Computed values

| compound | symmetry | system | method | result |
|---|---|---|---|---|
| WSbI | P-6m2 | in the WAsI lattice | LDA | density of states at the Fermi energy 0.911 states/eV per atom |
| PtTe2 | P-3m1 | - | SCAN | N(E) within ~0.2 eV of E_F 0.395 states/eV per atom; avg. Fermi velocity v_F 6.049 10⁵ m/s |
| chalcopyrite CuInSe2 | I-42d | -3% uniaxial strain along [001] | revPBE+D3 | lowest q = 0 optical phonon frequency ν_opt (minus sign if imaginary) 43.78 cm-1 |
| Pb5C4Ge | R3m | - | PBEsol | mass per unit volume 9.270 g/cm^3; average nearest-neighbor distance 2.332 angstrom; length of lattice vector a 3.823 angstrom; lattice parameter c 49.12 angstrom; average distance from the Pb site to its first coordination shell 2.317 angstrom |
| Ba₂WO₅ | Pnma | - | PBE | formation energy from the elements -2.7 eV per atom |
| LiLaV₂O₇ | I-4m2 | - | PBEsol+U | conduction-band effective mass 0.51 m_0 |
| Ti₂Si₃C₅ | P3m1 | at a pressure of 10 GPa | SevenNet-0 (machine-learned potential) | volume 11 Å^3/atom |
| CoNi₄Si₁₀ | R-3m | -0.75% [0001] uniaxial strain | MACE-MPA-0 (machine-learned potential) | volume 13 Å^3/atom |